First-principles data

r²SCAN+rVV10//rev-vdW-DF2 predicts that the reaction N(CH3)2* → CH3NCH2* + H* on Si-terminated Mo3Si(110) precovered with 14.8 N per nm² (1.35 nm² cell) (remark: the same calculation in rev-vdW-DF2 missed its lab check on clean surfaces' barriers; the surface itself rearranges; the layer rearranges into a lower form than its reference; the layer has a lower arrangement that the search missed; counts from the reactant's rearranged layer; may include a further rebuilding of the surface) has a forward barrier Ea,fwd, referenced to the adsorbed reactant of 1.23 eV.
r²SCAN on r²SCAN+rVV10 geometries gives an O atom (in CH3AlClO3; bonded to H and O; accepting an H bond from O, donating an H bond to O) of the adsorbed product of the step O-AlMeCl* + O3 → O-AlCl(CH2-OOOH)* (earlier: AlMe2Cl monomer binds at O-H and loses Me as CH4) on α-cristobalite SiO2(101) with 4.9 single silanols per nm² (coverage 0.61 per nm²) (remark: the product may have lower forms; less sure, as electrons probably drifted into a level that the hole pulls down) a Bader charge of O with the core hole (hole charge included) of -0.54 e and a ΔN_Bader of the adsorbate (core-hole state minus ground state, overestimates charge transfer) of 0.14.
PBEsol on r²SCAN geometries predicts that lithium diffusing by the vacancy mechanism in N3 Nb4 in No. 139 (substituting for Nb, as a complex with a vacant Nb site) (remark: not checked against measurements; activation energies built on it missed their lab check) has a migration barrier within the (001) plane of 3.44 eV, an upper limit on the migration energy for diffusion in all three dimensions of 4.27 eV and a peak energy of the highest impurity–vacancy exchange step, measured from the most strongly bound impurity–vacancy pair of 1.59 eV.
r²SCAN ΔSCF on r²SCAN+rVV10 geometries gives a C atom (in C4H10AlO; bonded to 3 H and Al) of the adsorbed product of the step O-H* + AlMe2(OiPr) → O-AlMe(OiPr)* + CH4 on hydroxylated wurtzite ZnO(0001) (5.6 bridging OH/nm²) (0.92 nm⁻² coverage) (remark: its lab check passed, but had no case like this; the slab has an unscreened polarization field; the slab's own field lowers the top's lines by roughly 0.2 eV against the substrate's; the product may have lower forms) a C 1s core ionization energy (relative to the vacuum level of the surface with no adsorbate, calibrated using one experimental peak) of 286.68 eV.
DFT-r2SCAN gives CoAl in Pm-3m (in tension along [110], other stresses relaxed) (remark: run without spin, though a magnetic state lies lower at the highest stress) a ΔV/V0 at 1% tensile strain of 0.6 %, a ΔV/V0 at 2.5% tensile strain of 1.6 %, a ΔV/V0 at 5% tensile strain of 3.3 %, a ΔV/V0 at 7.5% tensile strain of 5.1 % and a ΔV/V0 at 10% tensile strain of 6.9 %.
r²SCAN+rVV10 predicts that SiMe3(NHSiMe3) adsorbed on bare rutile SnO2(110) (molecularly adsorbed at 0.78 per nm²) (remark: not checked against measurements; depends on the slab's thickness; at best metastable, as a reacted form is lower in r2SCAN+rVV10) has an adsorption energy (negative if bound) of -2.26 eV.
DFT-r2SCAN gives oxygen at a substitutional site (O_Si) in diamond cubic Si in No. 227 (net magnetization 0 μB (q = 0), 1 μB (q = -1)) (remark: it has rearranged away from the named sites; this method missed its lab check) a (-1/0) level relative to the valence band maximum of 0.62 eV and a (-1/0) level's depth below the conduction band minimum of 0.15 eV. In experiments on Si (Fd-3m), the defect level above the valence band is 0.41 eV (for O, acceptor, one of two levels) and the defect level below the conduction band is 0.16 eV (for O, acceptor (-/0), off-centre substitutional site).
DFT-r2SCAN gives the bound vacancy–phosphorus pair in Ta in No. 229 (P at a site neighboring 14 Ta) a q_Bader(P) of -1.35 e and a phosphorus atomic volume V from Bader partitioning of 19.9 Å^3.
ωB97M-V/SMD//B3LYP-D4 with no outer waters and a literature proton hydration energy predicts that the cathodic half-reaction [Cu(C2H4NO2)(H2O)3]⁺ + e⁻ → [Cu(C2H4NO2)(H2O)] + 2 H2O in aqueous medium (ligand, in any protonation state: acetohydroxamate) (remark: this method missed its lab check; the method's mean absolute error on like measurements is 0.49 V) has a standard electrode potential relative to the standard hydrogen electrode (SHE) of 0.20 V.
LAK on r²SCAN geometries gives a Ga atom (bonded to 4 O; 3.94 Å from the defect) (the lower in coupling of 2 such) at an O vacancy (charge +2; the missing O was bonded to 3 Ga; nearest metals Ga at 2.1 Å, Ga at 2.6 Å, Ga at 2.7 Å, Ga at 2.9 Å and Ga at 3.8 Å) in amorphous ternary oxide containing gallium and zinc in a mole ratio of 5 to 1 (remark: such values missed their lab check; a learned potential made the glass; includes a lasting rearrangement of the glass) a ⁷¹Ga NMR quadrupolar coupling parameter C_Q of 15.0 MHz.
r²SCAN on HSE06 geometries gives La on Hf's site next to Nb on Hf's site in monoclinic HfO2 in P21/c (charge +1, spin 1/2, about C1 symmetry, nucleus: Nb with 7 O at 1.87 to 2.27 Å, part of the defect, 4.62 Å from the atom with the most spin) (remark: transition-metal guests' couplings missed their lab check; in a test radical the isotropic part was over 25% off the all-electron value) a ⁹³Nb isotropic hyperfine coupling constant of -0.38 MHz and an anisotropic hyperfine constant b of ⁹³Nb (A∥ = a + 2b) of 0.19 MHz.
transition-state theory with Eckart tunneling on ωB97M-V//ωB97X-D3(BJ) predicts that the abstraction reaction Hf(CH3O)4 + O → Hf(CH3O)3(HCHO) + OH in the gas phase (remark: not checked against measurements; overstated, as the saddle lies below the reactants) has a log₁₀ reaction probability per collision (100 °C, high-pressure limit) of -0.8, a log₁₀ reaction probability per collision (200 °C, high-pressure limit) of -1.0, a log₁₀ reaction probability per collision (300 °C, high-pressure limit) of -1.1 and a log₁₀ reaction probability per collision (400 °C, high-pressure limit) of -1.2.